At the r2SCAN with HSE06 band edges level, a substitutional bromine impurity at the nitrogen site in β-silicon nitride (on the 2c site with 3 Si neighbours at a mean 1.73 Å) (remark: such peaks were too low in GaN) shows an emission peak if radiative (hole capture at charge 0) of 2.10 eV.
According to optB88-vdW//rev-vdW-DF2, the elementary step AlCl3I* → AlCl2I* + Cl* at the Al/Sc-terminated (111) surface of Al3Sc (remark: this method puts whole depositions too far uphill) has a reaction energy (each species adsorbed separately) of -0.70 eV.